DFT results

Within DFT-HSE06, a near-interface Ge vacancy, SiO$_2$ on relaxed (001) Si$_{0.25}$Ge$_{0.75}$ (6.1 Å into the Si0.25Ge0.75 from interface 2, at a site bonded to 3 Ge + 1 Si) (remark: one site in one model; one charge is only metastable; not converged with the cell's size; this method missed its lab check) is found to have a vertical level above valence band of Si0.25Ge0.75 (charge +1 to 0) of 0.01 eV, a relaxation energy after the vertical transition (charge +1 to 0) of 0.15 eV, a vertical level above valence band of Si0.25Ge0.75 (charge 0 to +1) of -0.41 eV, a relaxation energy after the vertical transition (charge 0 to +1) of 0.27 eV and a mass-weighted displacement ΔQ between the charge states (+1/0) of 8.5 amu^½ Å.